* a-Zr0.63Al0.22Si0.08Hf0.07O1.89: r2SCAN+rVV10 (remark: a learned potential made the glass) harmonic heat capacity at 100 K 0.174 kJ/(kg K), harmonic heat capacity at 150 K 0.281 kJ/(kg K), harmonic heat capacity at 200 K 0.367 kJ/(kg K), harmonic heat capacity at 250 K 0.432 kJ/(kg K), harmonic heat capacity at 300 K 0.481 kJ/(kg K), harmonic heat capacity at 400 K 0.545 kJ/(kg K)
* a-Si0.59Mg0.41O1.59: r2SCAN+rVV10 (remark: a learned potential made the glass) harmonic heat capacity at 100 K 0.274 kJ/(kg K), harmonic heat capacity at 150 K 0.446 kJ/(kg K), harmonic heat capacity at 200 K 0.587 kJ/(kg K), harmonic heat capacity at 250 K 0.700 kJ/(kg K), harmonic heat capacity at 300 K 0.792 kJ/(kg K), harmonic heat capacity at 400 K 0.925 kJ/(kg K)